SiH$_{4}$* → SiH$_{3}$* + H* on Mo(110) precovered with 7.1 F/nm², 1.12 nm² cell / r2SCAN+rVV10//rev-vdW-DF2 (remark: the same calculation in rev-vdW-DF2 missed its lab check on clean surfaces' barriers; the layer rearranges into a higher form than its reference, and a lower one may exist) / E$_{TS}$ − E(gas-phase reactant): -2.49 eV
bond scission N$_{2}$H$_{4}$(a) → NH$_{2}$NH(a) + H(a) on Ru(0001) with an ethylbenzene adlayer of 1.3 molecules/nm², 1.59 nm² cell, PhEt: ethylbenzene / RPBE//rev-vdW-DF2 (remark: any barrier to entering the layer is left out) / E$_{TS}$ − E(gas-phase reactant): 0.70 eV